Computed values

tetragonal Hf2CN (space group I41/amd), O_{N} defect, 1 in 8 by MACE-MPA-0 (machine-learned potential) => energy of substitution -1.5 eV
cubic NbCo2Cu (space group Fm-3m), Ag_{Cu} defect, 1 in 8 by DFT-r2SCAN => average DOS within approximately ±0.4 eV of the Fermi level 0.513 states/eV per atom
PdNi5 (space group P-62m) by SevenNet-0 (machine-learned potential) => volume per atom 12 Å³ per atom
tetragonal Gd2AgZn(110) slab (space group P4/mmm), 10.1 Å film by DFT-HSE06 => WF 3.2 eV